| compound | space group | case | method | remark | magnetization M [Bohr magnetons per atom] |
|---|---|---|---|---|---|
| HfMnCrO6 | P312 | - | PBEsol | - | 0.56 |
| PdNi2 | P-3m1 | biaxially strained by -0.75% in the (0001) plane | rMS-RPBEl | - | 0.60 |
| WCo12 | Im-3 | - | optB88-vdW | - | 1.17 |
| Mn2Hg2S3Te | Pmmm | - | r²SCAN | not the ground state | 1.23 |